Simulation summary

1. rock salt AlN with Zn on 8.33% of the cation sites and Si on 8.33% of the cation sites, stress-free, one quasi-random Al40Zn4Si4N48 cell: GGA-PBEsol (remark: the same calculation in r2SCAN+rVV10 missed its lab check) energy relative to the wurtzite phase 286.3 meV per formula unit
2. BN (F-43m), intrinsic stacking fault on (111), 2% biaxial tensile strain in the plane: PBEsol on r²SCAN geometries (remark: not checked against measurements) fault energy per unit area 231 mJ/m²
3. monoclinic HfO₂, Sn at an interstitial site, lowest-energy state along the hop path: GGA-PBEsol (remark: a rival form or path lies close; not checked against measurements) V_rel (q = +4, E_F = VBM) 13.5 Å³, relaxation volume in charge state +4 with the Fermi level at the conduction band minimum 19.5 Å³
4. In-Ga-Zn oxide (amorphous, 5:1:3 metal atomic ratio), In atom (bonded to 5 O; 2.60 Å from the defect) at interstitial H (charge +1; as a hydroxyl; nearest metals In at 2.6 Å, Zn at 2.6 Å, In at 2.6 Å, In at 2.6 Å and In at 2.7 Å): r²SCAN (remark: not checked against measurements; a learned potential made the glass; without the cell's charged background, about 0.2 eV higher per unit of positive charge; with the core hole its sign may differ) initial-state contribution to the In 1s binding energy shift from the average over In atoms in the defect-free film -0.07 eV, In 1s binding energy shift without final-state effects, relative to the same atom in the absence of the defect 0.17 eV
5. the gas-phase reaction SiCpMe3 → SiMe3 + Cp: a collision-limit estimate on ωB97M-V//PBE0-D3(BJ) (remark: not checked against measurements) upper limit of log10 k∞ (k∞ in s⁻¹) at 200 °C -16.3, upper limit of log10 k∞ (k∞ in s⁻¹) at 300 °C -10.0, upper limit of log10 k∞ (k∞ in s⁻¹) at 400 °C -5.7
6. clean (001) surface of monoclinic WO₃, ordered monolayer of the amine C18H39N (R-NH2 → RNH2*, R = octadecyl): rev-vdW-DF2 (remark: this kind of calculation missed its lab check) grafting density σ with the lower energy per molecule (tested at 1.84 and 3.69) 3.69 molecules/nm²
7. free-standing monolayer 1T-TiS2 with one S vacancy in the upper face, in a periodic sheet of 47 atoms: r²SCAN+rVV10 work function (upper face) 5.68 eV
8. decomposition of surface-bound SiH₃OC(CH₃)(CHC(CH₃)(O)) to adsorbed acetylacetonate and adsorbed SiH₃ on molybdenum (321), acac: acetylacetonate: r²SCAN+rVV10//rev-vdW-DF2 (remark: the same calculation in rev-vdW-DF2 missed its lab check; a lower, chelated state may have been missed; it probably has a faster way to split) E_TS − E_IS, with the adsorbed reactant as initial state 0.24 eV
9. substrate-free Hf₀.₅Zr₀.₅O₂ film 8 cation layers thick, cut parallel to the (110) plane of the monoclinic P21/c crystal, layer-by-layer Hf/Zr alternation, 3 O-to-NH substitution(s) per surface in a 38 Å² cell: r²SCAN+rVV10 (remark: not checked against measurements) mean bond length of N bound to 4 cations (inside the film) 2.13 Å, mean Bader charge of N bound to 4 cations (inside the film) -1.66 e
10. bare Si(001)-2×1, band of the bend of SiH bonded to Ge and two Si (2 modes per cell) at the reacting site after the step Si2H6(g) → Si2H5* + H* (at the two atoms of one dimer (bare Si and bare Ge)), supercell cross-section 2.4 nm²: GGA-PBEsol (remark: not checked against measurements; the product may have lower forms; rough, from few k-points) integrated IR absorption intensity per cell, summed over both in-plane polarisations 590 km/mol
11. initially bare, fully dehydroxylated (siloxane-bridged) α-quartz SiO₂(0001) after loss of 0.7 O/nm² and uptake of 2 F per O lost, 1.44 nm^2 surface supercell: r²SCAN+rVV10 (remark: from a provisional projection) back-bond strength as mean ICOHP before modification, Si–O bonds that stay intact at surface Si bonding to 1 added F -9.12 eV, average Si-O back-bond ICOHP after surface modification (unbroken bonds, surface Si with 1 added F) -9.18 eV
12. amorphous Al2O3 with 7.2 OH per nm², surface Al atom (bonded to 5 O, and to F of the adsorbate; 1.8 Å below the adsorbate-free surface's top heavy atom) beside intact adsorbed SF4, coverage 0.90 per nm²: HSE06 ΔSCF on r²SCAN+rVV10 geometries (remark: its lab check passed, but had no case like this; one small patch, and a learned potential made the glass; the surface is metastable, as it has a lower form; partly dissociated, with a bond stretched by over 18%; its calibration, in a metal, may not carry over; at best metastable, as a reacted form is lower) Al 2p3/2 binding energy (referenced to the vacuum level of the adsorbate-free surface, calibrated to one measured line) 80.02 eV
13. Sb(C₃H₂O₄)(OH)(H₂O)(aq) + H₂O = Sb(C₃H₂O₄)(OH)₂(H₂O)⁻ + H⁺, ligand, in any protonation state: malonate: r²SCAN-D4/SMD//B3LYP-D4 with no outer waters and a literature proton hydration energy (remark: the same calculation in ωB97M-V/SMD missed its lab check; the method's mean absolute error on like measurements is 4.0 log units) ionisation constant pKa at 25 °C 5.6
14. free-standing (100) film of 2 cation layers cut from body-centred tetragonal (P42/mnm) AlN, 5.3 x 5.3 x 3.1 Å reference cell for hkl, uncovered surfaces: LDA on r²SCAN+rVV10 geometries (remark: not checked against measurements; the film left that phase as it relaxed, and what it became depends on the search) surface excess energy per unit area relative to the parent crystal, averaged over both sides 1.460 J m-2, energy above the bulk wurtzite phase (P63mc) 825.3 meV per cation, vacuum-level difference ΔE_vac between the two sides (absolute value) 0.00 eV
15. In-Ga-Zn oxide (amorphous, 5:1:6 metal atomic ratio), O atom (bonded to 2 In and 2 Zn; 2.77 Å from the defect) at interstitial H (charge +1; as a hydroxyl; nearest metals Zn at 2.6 Å, Zn at 2.6 Å, In at 2.6 Å, Zn at 2.8 Å and Zn at 2.8 Å): r²SCAN (remark: such values missed their lab check; a learned potential made the glass; includes a lasting rearrangement of the glass) NQCC C_Q for ¹⁷O -2.01 MHz, asymmetry parameter η of the electric field gradient tensor 0.65
16. wurtzite-structure ZnO with 4.17% cation-site occupancy by hafnium and 4.17% charge-compensating metal-site vacancies, cell and ions relaxed to zero stress, one Zn₄₄Hf₂O₄₈ SQS cell, single ferroelectric domain: r²SCAN+rVV10 (remark: not checked against measurements) second-order elastic constant C11 185 GPa, second-order elastic constant C12 117 GPa, second-order elastic constant C13 103 GPa, second-order elastic constant C33 166 GPa, second-order elastic constant C44 34 GPa